{"formula": "rutile hafnium(IV) oxide", "xc": "r²SCAN", "remark": "doubtful: it includes the strain energy of another functional's geometry", "relative energy vs. the P21/c polymorph [meV per atom]": 41.57}